We ran PET-OMAD-S (machine-learned potential) on rhombohedral CdSnPAs [R3m] (remark: without LO-TO splitting) and found that its highest Γ-point phonon frequency is 323 cm^-1.
When NbV3W2 [P3m1] is calculated with DFT (r2SCAN), the D_calc is 11.38 g cm⁻³, the mean distance to the closest neighbouring atom is 2.663 Å, the cell parameter a is 4.356 Å, the lattice parameter c is 5.446 Å, the average nearest-neighbor distance around V (CN = 14) is 2.860 Å and the average nearest-neighbor distance around Nb (CN = 14) is 2.876 Å.